Simulation summary

Calculations on interstitial F in Ge2AsTe6 (space group C2/c) with r2SCAN+rVV10 yield a volume occupied by a single inserted F atom of 52.7 Å³ and a total magnetic moment of the cell with one extra F atom relative to the pristine cell of 0.00 μB. With r2SCAN+rVV10, we obtain for F_{i} in Cd2Hg2MgTe5 (space group I-4m2, tetragonal) a volume occupied by a single inserted F atom of -2.7 Å³ and a total magnetic moment of the cell with one extra F atom relative to the pristine cell of 0.00 μB. Calculations on F_{i} in D03 CoFe3 (space group Fm-3m, cubic) with r2SCAN yield a volume occupied by a single inserted F atom of 15.5 Å³ and a total magnetic moment of the cell with one extra F atom relative to the pristine cell of 1.76 μB. With r2SCAN, we obtain for F_{i} in Sn15Pr4Sr (space group P4/mmm, tetragonal) (remark: 4f moments left out) a volume occupied by a single inserted F atom of 53.9 Å³ and a total magnetic moment of the cell with one extra F atom relative to the pristine cell of 0.00 μB. Calculations on F_{i} in ordered CdTe0.8Se0.2 (space group P3m1, trigonal) with r2SCAN+rVV10 yield a volume occupied by a single inserted F atom of -3.8 Å³ and a total magnetic moment of the cell with one extra F atom relative to the pristine cell of 0.00 μB. With r2SCAN, we obtain for F_{i} in monoclinic Al2Lu4O9 a volume occupied by a single inserted F atom of 2.1 Å³ and a total magnetic moment of the cell with one extra F atom relative to the pristine cell of 1 μB. With r2SCAN, we obtain for F_{i} in Sc2La2O5 (space group Imma, orthorhombic) a volume occupied by a single inserted F atom of 3.9 Å³ and a total magnetic moment of the cell with one extra F atom relative to the pristine cell of 0.00 μB. With r2SCAN, we obtain for F_{i} in IrO3 (space group R-3c, rhombohedral) (remark: with one O atom pushed out of its site) a volume occupied by a single inserted F atom of 19.7 Å³. With r2SCAN, we obtain for F_{i} in TaTi4N4 (space group I4/m, tetragonal) (remark: with one N atom pushed out of its site) a volume occupied by a single inserted F atom of 5.4 Å³. With r2SCAN, we obtain for F_{i} in Cu8Si (space group I4/mmm, tetragonal) a volume occupied by a single inserted F atom of 16.0 Å³ and a total magnetic moment of the cell with one extra F atom relative to the pristine cell of 0.00 μB. Calculations on F_{i} in n = 3 Ruddlesden–Popper Ti3Sr4O10 with r2SCAN yield a volume occupied by a single inserted F atom of 8.6 Å³ and a total magnetic moment of the cell with one extra F atom relative to the pristine cell of 0.92 μB. With r2SCAN, we obtain for F_{i} in Zr3Sc2N4 (space group P-3m1, trigonal) (remark: with one N atom pushed out of its site) a volume occupied by a single inserted F atom of 0.6 Å³.